Formula; Space group; Case; Functional; Remark; Result; expt.
Y5Si3H; P63/mcm; -; DFT-r2SCAN; -; "resistivity–mean free path product 32.2 10⁻¹⁶ Ω m²; minimum ρλ over the transport axes 21.3 10⁻¹⁶ Ω m²; resistivity–mean free path product along the least favorable axis 43.4 10⁻¹⁶ Ω m²; net transport spin polarization along the majority-spin direction 0.00 %"; -
grossite (CaAl₄O₇); -; -; Boltzmann equation in r2SCAN; -; "fraction of the phonon thermal conductivity carried by interband tunneling at room temperature (r2SCAN BTE) 7.00 %; κL,max/κL,min at room temperature (r2SCAN, BTE) 1.53; smallest principal value of the lattice thermal conductivity tensor at room temperature from the Boltzmann transport equation with r²SCAN 7.98 W/(m·K); average phonon linewidth-to-frequency ratio at room temperature from the Boltzmann transport equation with r2SCAN 1.18 %; r2SCAN direction-averaged lattice thermal conductivity κL at room temperature 9.66 W/(m·K)"; -
rhombohedral CdAlAsSe(112̄0) surface; R3m, rhombohedral; -; DFT-r2SCAN; -; surface energy γ 0.5 J/m²; -
tetragonal AgCuZnSnTe₄; I4̄, tetragonal; -; DFT-r2SCAN; -; volume 30 Å^3/atom; -
monoclinic Hg₂Sn₂Sb₃P; C2, monoclinic; -; r2SCAN+rVV10; -; "MFP below which phonons contribute 50% of κ_lat at room temperature (r²SCAN, BTE) 9.0 nm; relative weight of four-phonon processes in the scattering of heat-conducting phonons at room temperature (r2SCAN Boltzmann transport) 34.7 %"; -
orthorhombic La₃Pd₄Zn₄; Immm, orthorhombic; -; DFT-r2SCAN; -; magnetization M 0.0 Bohr magnetons per atom; -
monoclinic BaSrCeZrO₆; P2₁, monoclinic; -; DFT-r2SCAN; -; B0 136 GPa; -
tetragonal Sr₅Tl₃; I4/mcm, tetragonal; -; DFT-r2SCAN; -; heat of formation -0.4 eV atom⁻¹; -
tetragonal PrCu₂Sn₂; I4/mmm, tetragonal; -; r2SCAN+rVV10; 4f levels left out; calculated E_gap 0.0 eV; -
Zn₂SiO₄-IV; -; -; DFT-r2SCAN; -; heat of formation -2.2 eV atom⁻¹; Zn2SiO4 (R-3): formation enthalpy -1636.7 kJ/mol (298 K)
forsterite (Mg2SiO4); Pnma; temperature: 300, mass of: O, mass: 79.0; Boltzmann equation in r2SCAN, with O's mass set to 79; -; "orientation-averaged phonon thermal conductivity at room temperature from the Boltzmann transport equation using r²SCAN and a modified mass for one element 6.61 W/(m·K); lattice thermal conductivity along the most conductive direction at room temperature (BTE, r2SCAN, atomic mass of one element changed) 8.93 W/(m·K); smallest principal component of the lattice thermal conductivity tensor at room temperature from the Boltzmann transport equation with r²SCAN and a modified mass for one element 4.11 W/(m·K); lattice thermal conductivity anisotropy κ_max/κ_min at room temperature with one element's mass changed (BTE, r2SCAN) 2.17; direction-averaged κL at room temperature without isotope scattering (r2SCAN phonon BTE, modified atomic mass for one element) 6.70 W/(m·K); average phonon linewidth-to-frequency ratio at room temperature from the r2SCAN Boltzmann transport equation with the mass of one element modified 1.83 %"; -
TlSbF6; R-3; -; r2SCAN+rVV10; -; "density 5.94 g cm⁻³; energy above the lowest-energy combination of other phases -166 meV/atom; atomisation energy per atom 3.77 eV atom⁻¹"; -
orthorhombic Ca₂Al₂O₅; Ima2, orthorhombic; -; DFT-HSE06; -; calculated E_gap 5.3 eV; -
BaZnSi; P63/mmc; -; DFT-r2SCAN; -; electron-phonon resistivity at room temperature along the direction of highest conductivity 46.60 μΩ·cm; -
tetragonal TiPt₂Cu; I4/mmm, tetragonal; -; r2SCAN, from the Fermi surface; -; mean intraband plasma frequency 4.84 eV; -
hexagonal ThAuSi; P6̄m2, hexagonal; -; r2SCAN, for the best-conducting or the mean polarisation; -; photon energy for an interband contribution of 1 to the imaginary permittivity (light polarized along the best-conducting direction or polarization-averaged) 0.56 eV; -